First-principles data

Formula & Space group & Method & Atomic volume [Å3/atom] \\
\hline
PbTiSr$_2$O$_6$ & R$\bar{3}$, no. 148 & SevenNet-0 (machine-learned potential) & 13.7 \\
PtRu & Pmma, no. 51 & PET-OMat-S (machine-learned potential) & 14.7 \\